Relaxed structures from a DFT study of Cr on Mo's site at the ⟨100⟩ edge dislocation in Mo (Im-3m)

They can include metastable forms and reference structures, such as a clean host or a free molecule. Learned potentials proposed many of the starting structures, and made any amorphous part.

The defect in the dipole's cell (CrMo587), relaxed in PBEsol with the first 384 atoms held:
588
Lattice="33.1361 0 0 0.0801 30.9729 2.2131 0 0 8.8525" pbc="T T T"
Mo 2.434 0.115 2.214
Mo 15.677 0.063 2.215
Mo 5.752 0.269 2.214
Mo 12.323 0.321 2.215
Mo 9.05 0.395 2.215
Mo 17.471 2.063 2.214
Mo 0.67 2.172 2.214
Mo 3.99 2.324 2.214
Mo 14.122 2.3 2.215
Mo 7.349 2.524 2.214
Mo 10.694 2.629 2.215
Mo 22.416 4.029 2.215
Mo 25.617 4.036 2.215
Mo 19.206 4.133 2.215
Mo 28.83 4.128 2.214
Mo 15.973 4.303 2.215
Mo 32.056 4.253 2.214
Mo 2.166 4.386 2.214
Mo 5.458 4.538 2.214
Mo 12.685 4.525 2.216
Mo 8.857 4.796 2.215
Mo 24.039 6.228 2.215
Mo 20.884 6.273 2.215
Mo 27.196 6.273 2.215
Mo 17.724 6.394 2.215
Mo 30.359 6.372 2.214
Mo 0.39 6.494 2.215
Mo 3.573 6.622 2.215
Mo 11.289 6.626 2.218
Mo 14.548 6.554 2.215
Mo 6.757 6.777 2.215
Mo 19.416 8.543 2.215
Mo 22.511 8.459 2.215
Mo 25.614 8.457 2.215
Mo 28.721 8.528 2.214
Mo 31.82 8.642 2.214
Mo 16.344 8.687 2.215
Mo 1.76 8.773 2.214
Mo 13.34 8.846 2.216
Mo 4.787 8.926 2.214
Mo 7.712 9.121 2.216
Mo 10.466 9.086 2.216
Mo 21.018 10.728 2.215
Mo 24.078 10.677 2.214
Mo 27.144 10.715 2.214
Mo 30.202 10.817 2.214
Mo 17.98 10.856 2.215
Mo 0.104 10.951 2.214
Mo 14.979 11.032 2.215
Mo 3.113 11.105 2.214
Mo 12.019 11.245 2.215
Mo 6.087 11.284 2.215
Mo 9.059 11.44 2.216
Mo 22.566 12.93 2.214
Mo 25.606 12.921 2.214
Mo 19.54 13.039 2.215
Mo 28.644 13.005 2.214
Mo 31.664 13.139 2.214
Mo 16.539 13.212 2.215
Mo 1.531 13.295 2.214
Mo 13.554 13.409 2.215
Mo 4.524 13.46 2.214
Mo 7.526 13.598 2.215
Mo 10.556 13.59 2.215
Mo 18.055 15.391 2.215
Mo 33.128 15.487 2.214
Mo 2.993 15.645 2.214
Mo 15.066 15.583 2.214
Mo 6.005 15.781 2.215
Mo 9.036 15.83 2.215
Mo 12.066 15.757 2.214
Mo 1.456 17.835 2.215
Mo 13.58 17.935 2.214
Mo 4.477 17.969 2.215
Mo 10.555 18.044 2.214
Mo 7.514 18.054 2.215
Mo 2.918 20.157 2.215
Mo 12.102 20.246 2.214
Mo 5.977 20.26 2.215
Mo 9.043 20.297 2.214
Mo 4.4 22.446 2.214
Mo 13.705 22.431 2.213
Mo 7.506 22.517 2.214
Mo 10.61 22.515 2.213
Mo 2.761 24.602 2.214
Mo 5.925 24.702 2.214
Mo 9.081 24.747 2.214
Mo 12.236 24.702 2.214
Mo 4.29 26.847 2.214
Mo 13.915 26.841 2.214
Mo 7.504 26.938 2.214
Mo 10.705 26.945 2.214
Mo 2.599 28.945 2.214
Mo 5.874 29.08 2.214
Mo 12.366 29.101 2.214
Mo 9.124 29.161 2.214
Mo 0.778 0.038 4.427
Mo 4.091 0.192 4.427
Mo 13.983 0.196 4.428
Mo 7.407 0.346 4.428
Mo 10.68 0.395 4.428
Mo 32.161 2.1 4.427
Mo 2.322 2.247 4.427
Mo 15.801 2.174 4.428
Mo 5.661 2.414 4.427
Mo 12.339 2.514 4.428
Mo 9 2.595 4.428
Mo 24.013 4.018 4.428
Mo 20.811 4.069 4.428
Mo 27.222 4.077 4.428
Mo 17.583 4.215 4.428
Mo 30.44 4.188 4.428
Mo 0.538 4.319 4.428
Mo 14.342 4.405 4.428
Mo 3.791 4.456 4.427
Mo 7.144 4.661 4.428
Mo 10.455 4.899 4.429
Mo 22.459 6.238 4.428
Mo 25.615 6.241 4.428
Mo 19.301 6.326 4.428
Mo 28.774 6.317 4.427
Mo 31.938 6.432 4.428
Mo 16.128 6.475 4.428
Mo 1.97 6.557 4.427
Mo 12.932 6.615 4.43
Mo 5.148 6.69 4.428
Mo 8.415 6.878 4.427
Mo 24.06 8.447 4.428
Mo 20.96 8.493 4.428
Mo 27.167 8.486 4.428
Mo 17.872 8.609 4.428
Mo 30.271 8.582 4.427
Mo 0.225 8.705 4.427
Mo 3.281 8.844 4.428
Mo 14.824 8.769 4.429
Mo 11.86 8.926 4.429
Mo 6.259 9.002 4.428
Mo 9.098 9.301 4.43
Mo 22.546 10.692 4.428
Mo 25.611 10.685 4.427
Mo 19.496 10.786 4.428
Mo 28.675 10.76 4.427
Mo 16.474 10.94 4.428
Mo 31.725 10.88 4.427
Mo 1.613 11.026 4.427
Mo 13.495 11.123 4.428
Mo 4.602 11.191 4.428
Mo 7.555 11.398 4.428
Mo 10.557 11.389 4.429
Mo 24.086 12.912 4.427
Mo 21.05 12.973 4.428
Mo 27.127 12.953 4.427
Mo 18.036 13.118 4.428
Mo 30.156 13.068 4.427
Mo 0.031 13.216 4.427
Mo 15.046 13.31 4.428
Mo 3.028 13.378 4.427
Mo 6.022 13.54 4.428
Mo 12.062 13.508 4.428
Mo 9.043 13.622 4.428
Mo 31.628 15.407 4.428
Mo 16.56 15.487 4.427
Mo 1.492 15.567 4.427
Mo 4.498 15.715 4.428
Mo 13.567 15.676 4.427
Mo 7.518 15.821 4.428
Mo 10.553 15.811 4.428
Mo 2.965 17.906 4.428
Mo 15.084 17.856 4.427
Mo 5.994 18.022 4.428
Mo 12.071 18.002 4.427
Mo 9.035 18.062 4.428
Mo 4.446 20.214 4.428
Mo 13.624 20.189 4.427
Mo 7.51 20.289 4.427
Mo 10.575 20.283 4.427
Mo 2.85 22.392 4.428
Mo 5.954 22.488 4.427
Mo 9.06 22.527 4.427
Mo 12.161 22.481 4.427
Mo 13.82 24.648 4.426
Mo 4.346 24.657 4.427
Mo 7.506 24.734 4.427
Mo 10.661 24.736 4.427
Mo 2.68 26.786 4.427
Mo 5.898 26.898 4.427
Mo 12.31 26.905 4.427
Mo 9.107 26.956 4.427
Mo 4.24 29.016 4.427
Mo 14.005 29.014 4.428
Mo 7.503 29.132 4.427
Mo 10.745 29.151 4.428
Mo 2.434 0.115 6.641
Mo 15.677 0.063 6.641
Mo 5.753 0.269 6.64
Mo 12.323 0.321 6.641
Mo 9.05 0.395 6.641
Mo 17.471 2.063 6.641
Mo 0.67 2.172 6.641
Mo 3.99 2.324 6.64
Mo 14.122 2.3 6.641
Mo 7.349 2.524 6.641
Mo 10.694 2.629 6.641
Mo 22.416 4.029 6.641
Mo 25.617 4.036 6.641
Mo 19.206 4.133 6.641
Mo 28.83 4.128 6.641
Mo 15.973 4.303 6.641
Mo 32.056 4.253 6.641
Mo 2.166 4.386 6.641
Mo 5.458 4.538 6.64
Mo 12.685 4.525 6.642
Mo 8.857 4.797 6.641
Mo 24.039 6.228 6.641
Mo 20.884 6.273 6.641
Mo 27.196 6.273 6.641
Mo 17.724 6.394 6.641
Mo 30.359 6.372 6.64
Mo 0.39 6.494 6.641
Mo 3.573 6.622 6.641
Mo 11.289 6.626 6.643
Mo 14.548 6.554 6.642
Mo 6.757 6.777 6.641
Mo 19.416 8.543 6.641
Mo 22.511 8.459 6.641
Mo 25.614 8.457 6.641
Mo 28.721 8.528 6.641
Mo 31.82 8.642 6.64
Mo 16.344 8.687 6.642
Mo 1.76 8.773 6.64
Mo 13.34 8.846 6.643
Mo 4.787 8.926 6.641
Mo 7.712 9.121 6.642
Mo 10.466 9.086 6.643
Mo 21.018 10.728 6.641
Mo 24.078 10.677 6.641
Mo 27.144 10.715 6.64
Mo 30.202 10.817 6.64
Mo 17.98 10.856 6.641
Mo 0.104 10.951 6.64
Mo 14.979 11.032 6.641
Mo 3.113 11.105 6.64
Mo 12.019 11.245 6.641
Mo 6.087 11.284 6.641
Mo 9.059 11.44 6.642
Mo 22.566 12.93 6.641
Mo 25.606 12.921 6.64
Mo 19.54 13.039 6.641
Mo 28.644 13.005 6.64
Mo 31.664 13.139 6.64
Mo 16.539 13.212 6.641
Mo 1.531 13.295 6.64
Mo 13.554 13.409 6.641
Mo 4.524 13.46 6.64
Mo 7.526 13.598 6.641
Mo 10.556 13.59 6.641
Mo 18.055 15.391 6.641
Mo 33.128 15.487 6.64
Mo 2.993 15.645 6.641
Mo 15.066 15.583 6.64
Mo 6.005 15.781 6.641
Mo 9.036 15.83 6.641
Mo 12.066 15.757 6.641
Mo 1.456 17.835 6.641
Mo 13.58 17.935 6.64
Mo 4.477 17.969 6.641
Mo 10.555 18.044 6.64
Mo 7.514 18.054 6.641
Mo 2.918 20.157 6.641
Mo 12.102 20.246 6.64
Mo 5.977 20.26 6.641
Mo 9.043 20.297 6.64
Mo 4.4 22.446 6.641
Mo 13.705 22.431 6.64
Mo 7.506 22.517 6.64
Mo 10.61 22.515 6.64
Mo 2.761 24.602 6.641
Mo 5.925 24.702 6.64
Mo 9.081 24.747 6.64
Mo 12.236 24.702 6.64
Mo 4.29 26.847 6.64
Mo 13.915 26.841 6.64
Mo 7.504 26.938 6.64
Mo 10.705 26.945 6.64
Mo 2.599 28.945 6.64
Mo 5.874 29.08 6.64
Mo 12.366 29.101 6.641
Mo 9.124 29.161 6.64
Mo 0.778 0.038 8.854
Mo 4.091 0.192 8.854
Mo 13.983 0.196 8.854
Mo 7.407 0.346 8.854
Mo 10.68 0.395 8.855
Mo 32.161 2.1 8.854
Mo 2.322 2.247 8.854
Mo 15.801 2.174 8.855
Mo 5.661 2.414 8.854
Mo 12.339 2.514 8.855
Mo 9 2.595 8.855
Mo 24.013 4.018 8.855
Mo 20.811 4.069 8.854
Mo 27.222 4.077 8.854
Mo 17.583 4.215 8.854
Mo 30.44 4.188 8.854
Mo 0.538 4.319 8.854
Mo 14.341 4.405 8.855
Mo 3.791 4.456 8.854
Mo 7.144 4.661 8.855
Mo 10.456 4.897 8.856
Mo 22.459 6.238 8.855
Mo 25.615 6.241 8.855
Mo 19.301 6.326 8.855
Mo 28.774 6.317 8.854
Mo 31.938 6.432 8.855
Mo 16.128 6.475 8.855
Mo 1.97 6.557 8.854
Mo 12.932 6.615 8.857
Mo 5.148 6.69 8.855
Mo 8.415 6.878 8.854
Mo 24.06 8.447 8.855
Mo 20.96 8.493 8.855
Mo 27.167 8.486 8.854
Mo 17.872 8.609 8.855
Mo 30.271 8.582 8.854
Mo 0.225 8.705 8.854
Mo 3.281 8.844 8.854
Mo 14.824 8.769 8.856
Mo 11.86 8.926 8.856
Mo 6.259 9.002 8.855
Mo 9.098 9.301 8.856
Mo 22.546 10.692 8.854
Mo 25.611 10.685 8.854
Mo 19.496 10.786 8.855
Mo 28.675 10.76 8.854
Mo 16.474 10.94 8.855
Mo 31.725 10.88 8.854
Mo 1.613 11.026 8.854
Mo 13.495 11.123 8.855
Mo 4.602 11.192 8.854
Mo 7.555 11.398 8.854
Mo 10.557 11.389 8.855
Mo 24.086 12.912 8.854
Mo 21.05 12.973 8.854
Mo 27.127 12.953 8.854
Mo 18.036 13.118 8.855
Mo 30.156 13.068 8.854
Mo 0.031 13.216 8.854
Mo 15.046 13.31 8.855
Mo 3.028 13.378 8.854
Mo 6.022 13.54 8.855
Mo 12.062 13.508 8.855
Mo 9.043 13.622 8.855
Mo 31.628 15.407 8.854
Mo 16.56 15.487 8.854
Mo 1.492 15.567 8.854
Mo 4.498 15.715 8.855
Mo 13.567 15.676 8.854
Mo 7.518 15.821 8.855
Mo 10.553 15.811 8.854
Mo 2.965 17.906 8.854
Mo 15.084 17.856 8.854
Mo 5.994 18.022 8.855
Mo 12.071 18.002 8.854
Mo 9.035 18.062 8.854
Mo 4.446 20.214 8.854
Mo 13.624 20.189 8.854
Mo 7.51 20.289 8.854
Mo 10.575 20.283 8.854
Mo 2.85 22.392 8.854
Mo 5.954 22.488 8.854
Mo 9.06 22.527 8.854
Mo 12.161 22.481 8.854
Mo 13.82 24.648 8.853
Mo 4.346 24.657 8.854
Mo 7.506 24.734 8.854
Mo 10.661 24.736 8.853
Mo 2.68 26.786 8.854
Mo 5.898 26.898 8.854
Mo 12.31 26.905 8.854
Mo 9.107 26.956 8.854
Mo 4.24 29.016 8.854
Mo 14.005 29.014 8.854
Mo 7.503 29.132 8.854
Mo 10.745 29.151 8.854
Mo 23.997 1.81 2.215
Mo 20.756 1.868 2.214
Mo 27.245 1.893 2.215
Mo 30.521 2.029 2.214
Mo 24.085 15.15 2.213
Mo 21.057 15.22 2.213
Mo 27.112 15.2 2.212
Mo 30.125 15.331 2.214
Mo 22.568 17.392 2.211
Mo 25.591 17.39 2.211
Mo 28.592 17.518 2.215
Mo 19.566 17.56 2.213
Mo 31.587 17.679 2.214
Mo 16.58 17.761 2.214
Mo 24.06 19.562 2.204
Mo 21.094 19.716 2.212
Mo 27.028 19.704 2.212
Mo 18.137 19.939 2.213
Mo 30.004 19.87 2.214
Mo 33.015 20.022 2.215
Mo 15.139 20.118 2.214
Mo 22.631 21.853 2.219
Mo 25.397 21.874 2.208
Mo 28.333 22.049 2.215
Mo 19.77 22.125 2.215
Mo 31.362 22.199 2.215
Mo 1.302 22.331 2.215
Mo 16.773 22.286 2.214
Mo 26.375 24.2 2.197
Mo 21.854 24.333 2.203
Mo 29.557 24.35 2.217
Mo 18.573 24.419 2.214
Mo 32.733 24.478 2.215
Mo 15.398 24.58 2.214
Mo 24.284 26.151 2.193
Mo 20.445 26.433 2.211
Mo 27.674 26.433 2.213
Mo 30.961 26.588 2.214
Mo 1.066 26.721 2.214
Mo 17.149 26.669 2.214
Mo 22.435 28.328 2.212
Mo 25.775 28.443 2.213
Mo 19.004 28.666 2.214
Mo 29.134 28.65 2.215
Mo 32.453 28.803 2.215
Mo 15.652 28.91 2.215
Mo 20.8 30.644 2.212
Mo 24.072 30.57 2.214
Mo 27.368 30.702 2.214
Mo 17.446 30.909 2.215
Mo 30.687 30.859 2.214
Mo 22.376 1.819 4.427
Mo 25.616 1.84 4.428
Mo 19.117 1.958 4.427
Mo 28.88 1.958 4.428
Mo 22.57 15.168 4.427
Mo 25.602 15.159 4.427
Mo 19.555 15.296 4.428
Mo 28.621 15.261 4.427
Mo 24.078 17.365 4.427
Mo 27.095 17.442 4.427
Mo 21.059 17.463 4.427
Mo 30.089 17.598 4.428
Mo 18.074 17.662 4.427
Mo 33.088 17.758 4.428
Mo 22.564 19.583 4.426
Mo 25.559 19.592 4.427
Mo 19.622 19.844 4.427
Mo 28.515 19.786 4.427
Mo 31.506 19.947 4.428
Mo 16.644 20.032 4.427
Mo 1.396 20.093 4.428
Mo 24.011 21.7 4.425
Mo 21.243 22.033 4.426
Mo 26.856 21.979 4.427
Mo 29.839 22.129 4.427
Mo 18.289 22.204 4.426
Mo 32.896 22.267 4.428
Mo 15.246 22.365 4.427
Mo 24.723 24.107 4.427
Mo 27.977 24.283 4.427
Mo 20.199 24.356 4.425
Mo 31.157 24.416 4.428
Mo 1.185 24.541 4.427
Mo 16.994 24.499 4.427
Mo 22.681 26.063 4.427
Mo 25.994 26.311 4.427
Mo 29.337 26.517 4.427
Mo 18.781 26.565 4.427
Mo 32.586 26.655 4.427
Mo 15.538 26.759 4.427
Mo 20.789 28.447 4.427
Mo 24.127 28.36 4.427
Mo 27.466 28.558 4.428
Mo 30.802 28.728 4.428
Mo 17.322 28.798 4.427
Mo 0.961 28.874 4.427
Mo 22.443 30.568 4.427
Mo 25.714 30.622 4.428
Mo 19.141 30.773 4.427
Mo 29.029 30.781 4.428
Mo 32.343 30.937 4.427
Mo 23.996 1.809 6.641
Mo 20.756 1.869 6.641
Mo 27.246 1.893 6.641
Mo 30.521 2.029 6.641
Mo 24.085 15.15 6.641
Mo 21.057 15.22 6.641
Mo 27.113 15.2 6.641
Mo 30.125 15.332 6.641
Mo 22.567 17.392 6.643
Mo 25.591 17.39 6.642
Mo 28.592 17.518 6.641
Mo 19.566 17.56 6.641
Mo 31.587 17.679 6.641
Mo 16.58 17.761 6.64
Mo 24.06 19.562 6.648
Mo 21.094 19.716 6.641
Mo 27.028 19.704 6.642
Mo 18.137 19.939 6.641
Mo 30.004 19.87 6.642
Mo 33.015 20.021 6.641
Mo 15.139 20.118 6.64
Mo 22.631 21.853 6.632
Mo 25.397 21.874 6.644
Mo 28.333 22.049 6.64
Mo 19.77 22.125 6.636
Mo 31.362 22.199 6.641
Mo 1.302 22.331 6.64
Mo 16.773 22.286 6.639
Mo 21.852 24.332 6.648
Mo 29.557 24.35 6.638
Mo 18.574 24.419 6.64
Mo 32.733 24.478 6.64
Mo 15.398 24.58 6.64
Mo 20.446 26.433 6.641
Mo 27.674 26.433 6.642
Mo 30.961 26.588 6.641
Mo 1.066 26.721 6.64
Mo 17.149 26.669 6.641
Mo 22.435 28.327 6.643
Mo 25.775 28.443 6.642
Mo 19.004 28.666 6.641
Mo 29.135 28.65 6.641
Mo 32.453 28.803 6.64
Mo 15.652 28.91 6.641
Mo 20.801 30.644 6.641
Mo 24.072 30.57 6.641
Mo 27.367 30.702 6.642
Mo 17.447 30.909 6.64
Mo 30.687 30.859 6.641
Mo 26.375 24.2 6.657
Mo 24.283 26.151 6.66
Mo 22.376 1.819 8.854
Mo 25.616 1.84 8.854
Mo 19.117 1.958 8.854
Mo 28.88 1.958 8.854
Mo 22.57 15.169 8.853
Mo 25.602 15.161 8.853
Mo 19.555 15.297 8.854
Mo 28.621 15.262 8.853
Mo 24.078 17.37 8.853
Mo 27.092 17.448 8.853
Mo 21.062 17.471 8.853
Mo 30.088 17.599 8.854
Mo 18.074 17.661 8.853
Mo 33.087 17.758 8.854
Mo 22.576 19.62 8.853
Mo 25.546 19.625 8.853
Mo 19.621 19.841 8.853
Mo 28.513 19.784 8.853
Mo 31.506 19.947 8.854
Mo 16.644 20.032 8.853
Mo 1.396 20.092 8.854
Mo 24.005 21.852 8.851
Mo 21.238 22.025 8.852
Mo 26.859 21.986 8.853
Mo 29.842 22.13 8.854
Mo 18.289 22.205 8.852
Mo 32.897 22.267 8.854
Mo 15.247 22.365 8.853
Cr 24.917 24.114 8.855
Mo 28.003 24.281 8.853
Mo 20.192 24.355 8.852
Mo 31.162 24.415 8.854
Mo 1.186 24.541 8.853
Mo 16.991 24.498 8.853
Mo 22.73 26.032 8.853
Mo 25.99 26.291 8.853
Mo 29.34 26.518 8.854
Mo 18.778 26.564 8.853
Mo 32.587 26.655 8.853
Mo 15.538 26.759 8.854
Mo 20.791 28.442 8.853
Mo 24.126 28.362 8.853
Mo 27.46 28.554 8.854
Mo 30.804 28.729 8.854
Mo 17.321 28.8 8.853
Mo 0.961 28.875 8.854
Mo 22.442 30.568 8.853
Mo 25.715 30.623 8.854
Mo 19.139 30.774 8.854
Mo 29.03 30.781 8.854
Mo 32.343 30.937 8.854
